Computed values

Formula  Space group  Case  Theory  Result
Li5HCl4  I4/mmm  -  HSE06  theoretical smallest direct gap 5.812 eV
Ba10N4SeS3  P1  -  TM  hole mass (harmonic mean over directions) 3.233 m_e
V6MnCo  Cmmm  +1.5% biaxial strain in the (010) plane  HISS  theoretical band gap 0.0 eV
Sc4As3S  Cmmm  -  PBEsol  volume 19 Å³ per atom